Y3Rh9Si2Bi3 [P-62m]; r2SCAN meta-GGA; orbital-resolved DOS at EF for Y 4d (eV⁻¹ per Y atom) 0.33; orbital-resolved DOS at EF for Rh 4d (eV⁻¹ per Rh atom) 0.38; orbital-resolved DOS at EF for Si 3p (eV⁻¹ per Si atom) 0.13; orbital-resolved DOS at EF for Bi 6s (eV⁻¹ per Bi atom) 0.074; orbital-resolved DOS at EF for Bi 6p (eV⁻¹ per Bi atom) 0.23
Co2MnTe3 [P2_1/m]; r²SCAN+rVV10; orbital-resolved DOS at EF for Co 3d (eV⁻¹ per Co atom) 0.57; orbital-resolved DOS at EF for Mn 3d (eV⁻¹ per Mn atom) 0.19; orbital-resolved DOS at EF for Te 5s (eV⁻¹ per Te atom) 0.007; orbital-resolved DOS at EF for Te 5p (eV⁻¹ per Te atom) 0.29
ZrFe4Al [F-43m]; r2SCAN meta-GGA; orbital-resolved DOS at EF for Zr 4d (eV⁻¹ per Zr atom) 0.57; orbital-resolved DOS at EF for Fe 3d (eV⁻¹ per Fe atom) 0.70; orbital-resolved DOS at EF for Al 3p (eV⁻¹ per Al atom) 0.29
Ca3CuGa2 [Pnma]; r2SCAN meta-GGA; orbital-resolved DOS at EF for Ca 3d (eV⁻¹ per Ca atom) 0.40; orbital-resolved DOS at EF for Cu 3d (eV⁻¹ per Cu atom) 0.11; orbital-resolved DOS at EF for Ga 4s (eV⁻¹ per Ga atom) 0.018; orbital-resolved DOS at EF for Ga 4p (eV⁻¹ per Ga atom) 0.97
Ag2Zn9Ga [P4/mmm]; r2SCAN meta-GGA; orbital-resolved DOS at EF for Ag 4d (eV⁻¹ per Ag atom) 0.055; orbital-resolved DOS at EF for Zn 3d (eV⁻¹ per Zn atom) 0.009; orbital-resolved DOS at EF for Ga 4s (eV⁻¹ per Ga atom) 0.084; orbital-resolved DOS at EF for Ga 4p (eV⁻¹ per Ga atom) 0.31
PtHg4 [Im-3m]; r2SCAN meta-GGA; orbital-resolved DOS at EF for Pt 5d (eV⁻¹ per Pt atom) 0.090; orbital-resolved DOS at EF for Hg 5d (eV⁻¹ per Hg atom) 0.003
Sc4PS3 [Cmmm]; r2SCAN meta-GGA; orbital-resolved DOS at EF for Sc 3d (eV⁻¹ per Sc atom) 0.78; orbital-resolved DOS at EF for P 3p (eV⁻¹ per P atom) 0.055; orbital-resolved DOS at EF for S 3p (eV⁻¹ per S atom) 0.064
Au4Zn3In [Pmma]; r2SCAN meta-GGA; orbital-resolved DOS at EF for Au 5d (eV⁻¹ per Au atom) 0.055; orbital-resolved DOS at EF for Zn 3d (eV⁻¹ per Zn atom) 0.005; orbital-resolved DOS at EF for In 5s (eV⁻¹ per In atom) 0.093; orbital-resolved DOS at EF for In 5p (eV⁻¹ per In atom) 0.33
Ti3VZn4 [Pmmm]; r2SCAN meta-GGA; orbital-resolved DOS at EF for Ti 3d (eV⁻¹ per Ti atom) 0.80; orbital-resolved DOS at EF for V 3d (eV⁻¹ per V atom) 0.68; orbital-resolved DOS at EF for Zn 3d (eV⁻¹ per Zn atom) 0.014
Mo2N [Pmm2]; r2SCAN meta-GGA; orbital-resolved DOS at EF for Mo 4d (eV⁻¹ per Mo atom) 0.57; orbital-resolved DOS at EF for N 2p (eV⁻¹ per N atom) 0.096
Sr2Rh4Ga3Sn [P-4m2]; r2SCAN meta-GGA; orbital-resolved DOS at EF for Sr 4d (eV⁻¹ per Sr atom) 0.34; orbital-resolved DOS at EF for Rh 4d (eV⁻¹ per Rh atom) 0.47; orbital-resolved DOS at EF for Ga 4s (eV⁻¹ per Ga atom) 0.065; orbital-resolved DOS at EF for Ga 4p (eV⁻¹ per Ga atom) 0.45; orbital-resolved DOS at EF for Sn 5s (eV⁻¹ per Sn atom) 0.066; orbital-resolved DOS at EF for Sn 5p (eV⁻¹ per Sn atom) 0.47
LaRhAuSi2 [I-4m2]; r2SCAN meta-GGA; orbital-resolved DOS at EF for La 5d (eV⁻¹ per La atom) 0.68; orbital-resolved DOS at EF for La 4f (eV⁻¹ per La atom) 0.086; orbital-resolved DOS at EF for Rh 4d (eV⁻¹ per Rh atom) 1.17; orbital-resolved DOS at EF for Au 5d (eV⁻¹ per Au atom) 0.21; orbital-resolved DOS at EF for Si 3p (eV⁻¹ per Si atom) 0.38
Ag3GaAl6 [P-3m1]; r2SCAN meta-GGA; orbital-resolved DOS at EF for Ag 4d (eV⁻¹ per Ag atom) 0.053; orbital-resolved DOS at EF for Ga 4s (eV⁻¹ per Ga atom) 0.16; orbital-resolved DOS at EF for Ga 4p (eV⁻¹ per Ga atom) 0.16; orbital-resolved DOS at EF for Al 3p (eV⁻¹ per Al atom) 0.24
MnN [P6_3/mmc]; r2SCAN meta-GGA; orbital-resolved DOS at EF for Mn 3d (eV⁻¹ per Mn atom) 0.49; orbital-resolved DOS at EF for N 2p (eV⁻¹ per N atom) 0.22
YScAu4Zn2 [R-3m]; r2SCAN meta-GGA; orbital-resolved DOS at EF for Y 4d (eV⁻¹ per Y atom) 0.82; orbital-resolved DOS at EF for Sc 3d (eV⁻¹ per Sc atom) 0.90; orbital-resolved DOS at EF for Au 5d (eV⁻¹ per Au atom) 0.068; orbital-resolved DOS at EF for Zn 3d (eV⁻¹ per Zn atom) 0.006
VSbTe4 [C2/m]; r²SCAN+rVV10; orbital-resolved DOS at EF for V 3d (eV⁻¹ per V atom) 0.40; orbital-resolved DOS at EF for Sb 5s (eV⁻¹ per Sb atom) 0.13; orbital-resolved DOS at EF for Sb 5p (eV⁻¹ per Sb atom) 0.065; orbital-resolved DOS at EF for Te 5s (eV⁻¹ per Te atom) 0.006; orbital-resolved DOS at EF for Te 5p (eV⁻¹ per Te atom) 0.39